Crystal  System  Method  Remark  Result
pristine Pt(111)  reaction C2H5O* → C2H4O + H* at a full inhibitor layer of ethanol (bound by EtOH → C2H5O* + ½ H2; 4.2 per nm²), A = 1.67 nm² per cell  transition-state theory on r²SCAN+rVV10  this method missed its lab check on layers' densities and losses; other bonds change too  Arrhenius activation energy of the forward reaction (250 °C) 0.83 eV; log10 of the prefactor of the forward reaction in s⁻¹ (250 °C) 13.5; log10 of the rate constant of the forward reaction in s⁻¹ (250 °C) 5.6; log10 of the reverse rate constant in s⁻¹ (250 °C) 10.7; Arrhenius activation energy of desorption of the gaseous product (250 °C) 0.64 eV; log10 of the prefactor of desorption of the gaseous product in s⁻¹ (250 °C) 16.3
amorphous MoO3 with 4.1 OH per nm² (a model of molybdenum's native oxide)  reaction C4H9S* → C4H8 + SH* at a full inhibitor layer of butanethiol (bound by BuSH + OH* → C4H9S* + H2O; 4.1 per nm²), 1.46 nm² cell  transition-state theory on HSE06-D3(BJ)//r²SCAN+rVV10  r2SCAN+rVV10 missed its lab check on layers' densities and losses; its electronic state is in doubt; may be too low, as electrons probably enter the slab's coarsely sampled conduction band; one patch of a glass that a learned potential made  Arrhenius activation energy of the forward reaction (250 °C) 2.02 eV; log10 of the rate constant of the forward reaction in s⁻¹ (250 °C) -5.8; log10 of the reverse rate constant in s⁻¹ (250 °C) 1.4; Arrhenius activation energy of desorption of the gaseous product (250 °C) 0.57 eV; log10 of the rate constant of desorption of the gaseous product in s⁻¹ (250 °C) 10.7
hydroxylated monoclinic ZrO2(-111), with 4.5 bridging OH per nm²  reaction C3H9OSi* + H* → C3H10OSi at a full inhibitor layer of (dimethylamino)trimethylsilane (bound by SiMe3(NMe2) + H* → SiC3H9* + C2H7N; 3.0 per nm²), 1.33 nm² cell  transition-state theory on optB88-vdW//r²SCAN+rVV10  r2SCAN+rVV10 missed its lab check on layers' densities and losses  Arrhenius activation energy of the forward reaction (250 °C) 0.40 eV; log10 of the rate constant of the forward reaction in s⁻¹ (250 °C) 8.3; Arrhenius activation energy of desorption of the gaseous product (250 °C) 1.45 eV; log10 of the rate constant of desorption of the gaseous product in s⁻¹ (250 °C) 5.1
pristine Ru(0001)  reaction CHO2* → H* + CO2 at a full inhibitor layer of HCOOH (bound by HCOOH → CHO2* + ½ H2; 7.6 per nm²), A = 1.57 nm² per cell  transition-state theory on r²SCAN+rVV10  this method missed its lab check on layers' densities and losses; a higher saddle may lie on the way  Arrhenius activation energy of the forward reaction (250 °C) 0.81 eV; log10 of the prefactor of the forward reaction in s⁻¹ (250 °C) 13.2; log10 of the rate constant of the forward reaction in s⁻¹ (250 °C) 5.4; log10 of the reverse rate constant in s⁻¹ (250 °C) 12.8